DFT results

formula	space group	system	method	result
Hf3SSe2Te3	P3m1, #156	under biaxial strain of +1.6% in the (0001) plane	r2SCAN+rVV10	a-axis lattice constant 3.892 Å; cell length c 19.23 Å; D_calc 7.294 g/cm3; average nearest-neighbour interatomic distance 2.746 Å; shortest center-to-vertex distance in the Hf coordination polyhedron 2.562 Å; longest center-to-vertex distance in the Hf coordination polyhedron 2.867 Å
Cu2Rh6Ca3Ba	R3m, #160	-	r2SCAN meta-GGA	a-axis lattice constant 5.402 Å; cell length c 25.53 Å; D_calc 7.739 g/cm3; average nearest-neighbour interatomic distance 2.761 Å; shortest center-to-vertex distance in the Rh coordination polyhedron 2.592 Å; longest center-to-vertex distance in the Rh coordination polyhedron 3.174 Å